wurtzite AlN [P63mc], S on N's site next to Sc on Al's site, charge 0, spin 1/2, about Cs symmetry, nucleus: S with 3 Al at 2.19 Å and 1 Sc at 2.39 Å, part of the defect, 2.39 Å from the atom with the most spin
functional: HSE06 hybrid DFT
quadrupole coupling eQVzz/h of ³³S: 4.81 MHz
field-gradient asymmetry η: 0.05
net spin on the atom (in its Voronoi cell): 0.075 electrons
net s spin on the atom (in its PAW sphere): -0.002 electrons
net p spin on the atom (in its PAW sphere): -0.011 electrons
net d spin on the atom (in its PAW sphere): 0.024 electrons

α-quartz SiO2 [P3221], Ga on Si's site next to S on O's site, charge 0, spin 1/2, about C1 symmetry, nucleus: S with 1 Si at 2.12 Å and 1 Ga at 2.34 Å, part of the defect and with the most spin
functional: HSE06 hybrid DFT
quadrupole coupling eQVzz/h of ³³S: -37.0 MHz
field-gradient asymmetry η: 0.58
net spin on the atom (in its Voronoi cell): 0.843 electrons
net s spin on the atom (in its PAW sphere): 0.017 electrons
net p spin on the atom (in its PAW sphere): 0.514 electrons
net d spin on the atom (in its PAW sphere): 0.001 electrons